Computed values

Q: What does r2SCAN give for La5Ta2O12 in C2/m?
A: The elastic stiffness C11 is 240 GPa, the elastic stiffness C12 is 96.0 GPa, the elastic stiffness C13 is 109 GPa, the elastic stiffness C22 is 232 GPa, the elastic stiffness C23 is 95.4 GPa and the elastic stiffness C33 is 208 GPa.

Q: What does r2SCAN give for ZrHf3CN3 in Pm-3m, No. 221?
A: The elastic stiffness C11 is 575 GPa, the elastic stiffness C12 is 117 GPa and the elastic stiffness C44 is 160 GPa.

Task: estimate the r2SCAN+rVV10 result for YAsTe in Pnma, No. 62.
Answer: elastic stiffness C44 48.7 GPa, elastic stiffness C55 42.2 GPa and elastic stiffness C66 70.7 GPa

Q: What does r2SCAN give for Pd4HfSc3 in R-3m, No. 166?
A: The elastic stiffness C11 is 186 GPa, the elastic stiffness C12 is 105 GPa, the elastic stiffness C13 is 95.5 GPa, the elastic stiffness C33 is 166 GPa, the elastic stiffness C44 is 39.8 GPa and the elastic stiffness C14 is 2.2 GPa.